First-principles data

With HSE06, we obtain for the (11-20) face of trigonal Cu2ScYO4 (P-3m1) (film thickness 8.4 Å) an EA of 1.4 eV.

With PBEsol, we obtain for the (11-20) face of rhombohedral GeSi8C (R3m) (film thickness 3.7 Å) an EA of 4.6 eV.

Calculations on an ultrathin sheet of orthorhombic LaI3 (Cmcm) (2-layer stack) with LDA yield an EA of 4.3 eV.

Calculations on the (010) face of monoclinic AgRb2Cl7 (C2/m) (film thickness 6.9 Å) with HSE06 yield an EA of 5.8 eV.